Calculated properties

BaAgF$_{5}$ (P$\bar{1}$), (100) surface plane, 8.3-Å-thick slab | vdW-DF2 | electron affinity 6.1 eV